[r²SCAN] Mg2PN3 in Cmc21 (remark: signs depend on the cell's orientation): SHG tensor component d33 = -0.31 pm/V